Calculated properties

Q: What does r²SCAN give for TmRuZn (Imma) (remark: 4f moments left out)?
A: The largest atomic magnetic moment is 0.56 μ_B, the μ_0M is 0.11 T, the modulus of the electron spin polarization P(E_F) is 9 % and the E(lowest non-FM order) − E(FM) is 8 meV per magnetic atom.

Q: What does r2SCAN+U give for Cu6Mn9O20 (Cm)?
A: The largest atomic magnetic moment is 3.98 μ_B, the μ_0M is 0.92 T and the E(lowest non-FM order) − E(FM) is -38 meV per magnetic atom.

Task: estimate the r²SCAN result for Co3S8 (R-3).
Answer: largest atomic magnetic moment 0.46 μ_B, μ_0M 0.07 T, modulus of the electron spin polarization P(E_F) 100 % and E(lowest non-FM order) − E(FM) 11 meV per magnetic atom

Task: estimate the PBEsol result for Sc3Co2In4 (P-6) (remark: the magnetic order is undecided).
Answer: largest atomic magnetic moment 0.58 μ_B, μ_0M 0.00 T, modulus of the electron spin polarization P(E_F) 0.00 % and E(lowest non-FM order) − E(FM) -1 meV per magnetic atom

Q: What does r²SCAN give for Ti2Mn (Fd-3m)?
A: The largest atomic magnetic moment is 2.45 μ_B, the μ_0M is 0.12 T, the modulus of the electron spin polarization P(E_F) is 46 % and the E(lowest non-FM order) − E(FM) is 43 meV per magnetic atom.

Q: What does r2SCAN+U give for PdCr2O6 (P42/mnm)?
A: The largest atomic magnetic moment is 1.85 μ_B, the μ_0M is 0.53 T, the modulus of the electron spin polarization P(E_F) is 100 % and the E(lowest non-FM order) − E(FM) is 4 meV per magnetic atom.

Task: estimate the r²SCAN result for SrMgCr(PO4)2 (P-1).
Answer: largest atomic magnetic moment 2.99 μ_B, μ_0M 0.00 T and E(lowest non-FM order) − E(FM) -72 meV per magnetic atom

Q: What does r2SCAN+U give for NiGaMo2O8 (P1)?
A: The largest atomic magnetic moment is 1.67 μ_B, the μ_0M is 0.00 T and the E(lowest non-FM order) − E(FM) is -27 meV per magnetic atom.

Q: What does r²SCAN give for LaNi5H7 (Cmc2_1) (remark: the magnetic order is undecided)?
A: The largest atomic magnetic moment is 0.28 μ_B, the μ_0M is 0.09 T, the modulus of the electron spin polarization P(E_F) is 15 % and the E(lowest non-FM order) − E(FM) is 1.5 meV per magnetic atom.

Q: What does r2SCAN+U give for Mg8V5O16 (P-1)?
A: The largest atomic magnetic moment is 1.49 μ_B, the μ_0M is 0.00 T and the E(lowest non-FM order) − E(FM) is -31 meV per magnetic atom.

Task: estimate the r2SCAN+U result for ZrWO4 (P2/c).
Answer: largest atomic magnetic moment 0.94 μ_B, μ_0M 0.00 T and E(lowest non-FM order) − E(FM) -1 meV per magnetic atom

Q: What does r²SCAN give for Y6Ir2O (P2_1/c) (remark: the magnetic order is undecided)?
A: The largest atomic magnetic moment is 0.01 μ_B, the μ_0M is 0.02 T and the modulus of the electron spin polarization P(E_F) is 2 %.

Task: estimate the r²SCAN result for BaMn3O6 (C2/m) (remark: the magnetic order is undecided).
Answer: largest atomic magnetic moment 3.17 μ_B, μ_0M 0.39 T, modulus of the electron spin polarization P(E_F) 34 % and E(lowest non-FM order) − E(FM) -21 meV per magnetic atom

Task: estimate the r2SCAN+U+rVV10 result for Li3Mn2Cl8 (C2/m).
Answer: largest atomic magnetic moment 4.14 μ_B, μ_0M 0.40 T, modulus of the electron spin polarization P(E_F) 100 % and E(lowest non-FM order) − E(FM) 11 meV per magnetic atom

Task: estimate the r²SCAN result for Sr2NiNbO6 (I4/m) (remark: the magnetic order is undecided).
Answer: largest atomic magnetic moment 0.94 μ_B, μ_0M 0.10 T, modulus of the electron spin polarization P(E_F) 100 % and E(lowest non-FM order) − E(FM) 0.0 meV per magnetic atom

Task: estimate the r²SCAN result for CeCr2Si2C (P4/mmm).
Answer: largest atomic magnetic moment 1.48 μ_B, μ_0M 0.50 T, modulus of the electron spin polarization P(E_F) 9 % and E(lowest non-FM order) − E(FM) 6 meV per magnetic atom